Rh(CH<sub>2</sub>CHCH<sub>2</sub>)(CO)···H<sub>2</sub>S precursor complex on the gas-phase oxidative-addition pathway to RhH(CH<sub>2</sub>CHCH<sub>2</sub>)(SH)(CO), singlet spin state / PBE0-D3(BJ)//ωB97X-D3(BJ) (remark: not checked against measurements) / enthalpy relative to the separated reactants at 298 K: -115.6 kJ/mol
reactant complex of the gas-phase protolysis MoH2(EtCp)2 + HI → MoH2(EtCp)I + EtCpH, singlet; EtCpH: 1-ethylcyclopentadiene / PW6B95-D3(BJ)//ωB97X-D3(BJ) (remark: not checked against measurements) / enthalpy relative to the separated reactants at 298 K: -35.2 kJ/mol
the reactant complex of the gas-phase oxidative addition Ru(CH2CHCH2)2 + HI → RuH(CH2CHCH2)2I, singlet / PW6B95-D3(BJ)//ωB97X-D3(BJ) (remark: not checked against measurements) / enthalpy relative to the separated reactants at 298 K: -59.3 kJ/mol
the reactant complex of the gas-phase ligand exchange RuCl2(CO)3 + SiH3N(CH3)2 → Ru(N(CH3)2)Cl(CO)3 + SiH3Cl, singlet / r²SCAN-D4//ωB97X-D3(BJ) (remark: not checked against measurements) / enthalpy relative to the separated reactants at 298 K: -125.2 kJ/mol
reactant complex of the gas-phase abstraction Co(EtCp)2 + OH → Co(cyclo[C(CHCH3)CHCHCHCH])(EtCp) + H2O, triplet state / PBE0-D3(BJ)//ωB97X-D3(BJ) (remark: not checked against measurements) / enthalpy relative to the separated reactants at 298 K: -133.0 kJ/mol
prereaction complex for gas-phase formation of Sc(CH<sub>3</sub>O)<sub>2</sub>Cl and HCl from Sc(CH<sub>3</sub>O)Cl<sub>2</sub> and CH<sub>3</sub>OH by protonolysis, singlet spin state / r²SCAN-D4//ωB97X-D3(BJ) (remark: not checked against measurements) / enthalpy relative to the separated reactants at 298 K: -120.3 kJ/mol
intermediate in the gas-phase ligand metathesis W(CH<sub>3</sub>)<sub>3</sub>Br<sub>2</sub> + Al(CH<sub>3</sub>)<sub>3</sub> → W(CH<sub>3</sub>)<sub>4</sub>Br + Al(CH<sub>3</sub>)<sub>2</sub>Br, doublet, with both the old and the new bonds / PW6B95-D3(BJ)//ωB97X-D3(BJ) (ωB97X-V for some structures) (remark: not checked against measurements; strong spin-orbit coupling is left out) / enthalpy relative to the separated reactants at 298 K: -35.5 kJ/mol
gas-phase product complex Sn(N(CH<sub>3</sub>)<sub>2</sub>)3(SiH<sub>3</sub>)·HN(CH<sub>3</sub>)<sub>2</sub> from the silylation Sn(N(CH<sub>3</sub>)<sub>2</sub>)4 + SiH<sub>4</sub>, singlet spin state / ωB97M-V//ωB97X-D3(BJ) (remark: not checked against measurements) / enthalpy relative to the separated reactants at 298 K: -52.4 kJ/mol
the product complex of the gas-phase ligand exchange SiH2I2 + Al(N(CH3)2)3 → SiHI2N(CH3)2 + AlH(N(CH3)2)2, singlet / ωB97M-V//ωB97X-D3(BJ) (remark: not checked against measurements) / enthalpy relative to the separated reactants at 298 K: -89.4 kJ/mol
an intermediate of the gas-phase oxidative addition Ru(acac)2(CO) + N2H4 → Ru(acac)2(NH2)2(CO), singlet, with both the old and the new bonds; acac: acetylacetonate / ωB97M-V//ωB97X-D3(BJ) (remark: not checked against measurements) / enthalpy relative to the separated reactants at 298 K: -36.9 kJ/mol
prereaction complex for gas-phase formation of V(CH<sub>3</sub>O)Cl<sub>3</sub> and HCl from VCl<sub>4</sub> and CH<sub>3</sub>OH by protonolysis, spin-1/2 state / r²SCAN-D4//ωB97X-D3(BJ) (remark: not checked against measurements) / enthalpy relative to the separated reactants at 298 K: -46.0 kJ/mol
the reactant complex of the gas-phase protolysis MoO2I2 + CH3CH(CH3)OH → MoO2(CH3CH(CH3)O)I + HI, singlet / r²SCAN-D4//ωB97X-D3(BJ) (remark: not checked against measurements) / enthalpy relative to the separated reactants at 298 K: -42.8 kJ/mol